Computed values

compound	system	method	remark	log10 of the reverse rate constant in s⁻¹ (250 °C)
clean (111) surface of copper	reaction C4H10O3P* → C4H10O2P* + O* at a full inhibitor layer of butylphosphonic acid (bound by BuPO3H2 → PC4H10O3* + ½ H2; 5.4 per nm²), 1.48 nm² cell	transition-state theory on optB88-vdW//r²SCAN+rVV10	r2SCAN+rVV10 missed its lab check on layers' densities and losses; other bonds change too; the products may lie far above their lowest places	11.3